Calculated properties

The band of the C-H stretch of CH2 bonded to C and N (the higher in wavenumber of 2 such; one mode per cell) at the reacting site after the step Ge-H* + Hf(NEtMe)4 → Ge-Hf(NEtMe)3* + HNEtMe on Ge(100)-(2×1), with one H on each dimer atom (1.3 nm² cell) was studied in r2SCAN+rVV10 (remark: not checked against measurements; this method's intensities are noisy on Si and Ge, and weak ones by twofold or more; the product may have lower forms), where its infrared intensity (per cell, field normal to the surface) equals 1.0 km/mol. the gas-phase reaction MgPhCl → MgCl + Ph was studied in r2SCAN-D4//PBE0-D3(BJ) (remark: not checked against measurements), where its bond dissociation enthalpy at 298 K equals 270.7 kJ/mol. The reaction aniline → NHPh* + H* (by N-H scission) on NiAl(110) (clean surface) (0.92 nm² slab cell, gas phase at 10 Pa) was studied in transition-state theory on rev-vdW-DF2//r2SCAN+rVV10 (remark: this method missed its lab check on sticking probabilities), where its Arrhenius activation energy of the reaction from the adsorbed state (250 °C) equals 0.84 eV, its log10 of the rate constant of the reaction from the adsorbed state in s⁻¹ (250 °C) equals 5.0, its log10 of the reverse rate constant in s⁻¹ (250 °C) equals 6.2 and its log10 of the reaction probability per collision (250 °C) equals -4.1. the reaction 3 Ni(CH2CHCH2)2(g) + H2(g) + SiH4(g) → Ni3Si(s) + 6 CH3CHCH2(g) was studied in CCSD(T) with measured sublimation enthalpies and rev-vdW-DF2's formation energy of the solid, where its reaction enthalpy at 298 K equals -6.30 eV. Within r2SCAN+rVV10//rev-vdW-DF2, CH3CH(CH3)OH adsorbed on Cu(111) (remark: the same calculation in rev-vdW-DF2 missed its lab check on binding energies) is found to have a harmonic free energy of adsorption at 10 Pa (200 °C) of 0.47 eV, a harmonic free energy of adsorption at 10 Pa (300 °C) of 0.71 eV and a harmonic free energy of adsorption at 10 Pa (400 °C) of 0.94 eV. CH3N(C)CH2C* → CH3NC* + CH2C* on Al/Co-terminated CoAl(110) was studied in r2SCAN+rVV10//rev-vdW-DF2 (remark: not checked against measurements; the energy of spin polarization is rev-vdW-DF2's; the slab's lower magnetic state isn't used), where its reaction energy (each species adsorbed separately) equals -0.31 eV. Within r2SCAN-D4//PBE0-D3(BJ), the gas-phase reaction Al(dmap)I2 → Al(CH3)I2 + CH3N(CH3)CH2CHO (dmap: 1-dimethylamino-2-propoxide) (remark: not checked against measurements) is found to have a reaction enthalpy at 298 K of 292.9 kJ/mol. Within transition-state theory on r2SCAN+rVV10, the reaction O-H* + HfCp2Me2 → O-Hf(C5H5)Me2* + CpH (HfCp2Me2 = bis(cyclopentadienyl)dimethylhafnium) at a full inhibitor layer of butanethiol (bound by BuSH + OH* → C4H9S* + H2O; 3.3 per nm²), less one molecule per cell, on a-HfO2 with an OH site density of 6.7 sites/nm² (1.19 nm² slab cell, gas phase at 10 Pa) (remark: not checked against measurements; one patch of a glass that a learned potential made; with estimated vibrations) is found to have a log10 of the net rate per site in s⁻¹, ignoring competing reactions (150 °C) of -7.8, a log10 of the net rate per site in s⁻¹, ignoring competing reactions (250 °C) of -6.8 and a log10 of the net rate per site in s⁻¹, ignoring competing reactions (350 °C) of -6.1. An O atom (neighbours Ga at 1.80 Å (which has 4 O), Ga at 1.82 Å (4 O), Zn at 1.96 Å (4 O)) in amorphous Ga-Zn oxide (Ga:Zn = 1:5) (defect-free, quenched sample 1) was studied in r2SCAN ΔSCF (remark: not checked against measurements; a learned potential made the glass), where its core-level O 1s binding-energy shift (relative to its element's mean in the defect-free film) equals 0.49 eV. Within RPBE//rev-vdW-DF2, the ALD surface step MoO2Br2* + B* → MoO2Br* + BBr* on Mo(110) with 23.2 nm⁻² of preadsorbed B (1.12 nm² surface supercell) (remark: only an estimate, as no saddle converged) is found to have an activation barrier from the separately adsorbed reactants of 0.68 eV. Within CCSD(T)//PBE0-D3(BJ), the gas-phase reaction AlCl2(NH2) → AlCl2 + NH2 (remark: not checked against measurements) is found to have a bond dissociation enthalpy at 298 K of 448.4 kJ/mol. Within PBEsol, the band of the Mo-Cl stretch of Cl bonded to Mo and Ru (mixed with the Ru-Cl stretch of Cl bonded to Mo and Ru; one mode per cell) at the reacting site after the step MoO2Cl2 → MoOCl2* + O* on Ru(0001) with no preadsorbed species (1.0 nm² supercell) (remark: not checked against measurements; the product may have lower forms) is found to have an infrared intensity (per cell, field normal to the surface) of 1.9 km/mol. O vacancy near the amorphous Al2O3/amorphous InGaZn4O7 interface (0.2 Å into the amorphous InGaZn4O7 from interface 2, total charge 0, reaction: the O vacancy + H2 → 2 H on its cations) was studied in HISS (remark: one path at one site in one model; an end point may not be fully relaxed; the path dips below its end; not checked against measurements), where its energy of the final state relative to the neutral site alone and H2 in the gas equals 0.39 eV. An O atom (bonded to 4 In at 2.13 to 2.29 Å) in amorphous In-Zn oxide (In:Zn = 5:1) (defect-free, quenched sample 2) was studied in r2SCAN (remark: such values missed their lab check; a learned potential made the glass; the sign means little, as η is near 1), where its quadrupole coupling C_Q of ¹⁷O equals -1.43 MHz and its field-gradient asymmetry η equals 1. Within r2SCAN+rVV10, wurtzite GaN with Zn on 4.17% of the cation sites and Ta on 2.08% of the cation sites (stress-free, one quasi-random Ga45Zn2TaN48 cell) is found to have a density of 6.257 g/cm³, an effective polar phonon frequency (perpendicular to c) of 546 cm-1 and an effective polar phonon frequency (along c) of 520 cm-1. Hf(NMe2)4 adsorbed on bare TiN(100) (non-dissociative adsorption, θ = 0.86 nm⁻²) was studied in rev-vdW-DF2, where its shortest bond from adsorbate Hf to surface N equals 2.31 Å.